crystal & symmetry & system & theory & computed energy gap [eV] \\
\hline
ordered W$_{2.5}$Mo$_{0.5}$Al & P$\bar{4}$m2 & - & HSE & 0.00 \\
Li3SbO4 & P2/c & (010) surface, 12.2 Å film & EV93 & 2.08 \\